formula; symmetry; case; functional; result
ordered Hf0.25Zr0.25Ti0.5Se2; P2/m, monoclinic; two-dimensional structure, 2-layer-thick film; PBE+D3(BJ); cleavage energy 0.52 J/m2
Sb2Te3; Pnma, orthorhombic; two-dimensional structure, 2-layer-thick film; HSE06@PBE; calculated smallest direct gap 0.956 eV
NbC; P63/mmc, hexagonal; -; AM05; density of states within about 0.2 eV of the Fermi level 0.491 states/eV per atom
HfGeSi4N8; Pm, monoclinic; -; TPSS; calculated band gap 2.90 eV
WHf2TiO8; C222, orthorhombic; -; DFT (r2SCAN); "density of states within about 0.4 eV of the Fermi level 0.299 states/eV per atom; spin polarisation near the Fermi level 82.71 %; largest spin moment on one atom 1.367 μB"
ordered LiTa0.5Nb0.5O3; R3, rhombohedral; substitutional tin impurity at the niobium site (Sn_Nb), substitution level 1/4; DFT-PBEsol; "lattice constant a 5.222 Å; lattice constant c 14.17 Å; mean distance from the doped site to its 6 nearest neighbours 2.080 Å; change in volume per atom 0.723 %"
SrAgSeF; P4/nmm; (100) surface, 4.2 Å film; DFT-PBEsol; electron affinity 3.42 eV
Cu2InAl3; Fmm2; (110) surface, 4.3 Å film; DFT-PBEsol; "mean distance to the nearest neighbour 2.513 Å; distance between the film's outermost nuclei 3.327 Å; shortest distance between two atoms 2.432 Å"